GGA-PBEsol run on wz-AlN with a cation-site Sb concentration of 16.7%, stress-free, one quasi-random Al40Sb8N48 cell, single domain (remark: not checked against measurements; the gap is narrow, which makes responses unsure) finished: e33 piezoelectric coefficient = 0.97 C/m², e31 piezoelectric coefficient = -0.23 C/m², e15 piezoelectric coefficient = -0.20 C/m², effective e31 of a clamped film = -0.53 C/m²
r2SCAN+rVV10 run on polar o-phase (Pca21) ZrO2 (100) film with 6 layers of metal ions and vacuum on both sides, polar axis c, at +3% biaxial strain, bare (remark: not checked against measurements; it may have no barrier to the lower form; only metastable) finished: average metal–oxygen bond distance for O bonded to 2 cations on the side with the higher vacuum level = 2.04 angstrom, ⟨q_Bader⟩ of O bound to 2 cations at the higher-E_vac surface = -1.28 e, average metal–oxygen bond distance for O bonded to 3 cations on the side with the higher vacuum level = 2.10 angstrom, ⟨q_Bader⟩ of O bound to 3 cations at the higher-E_vac surface = -1.33 e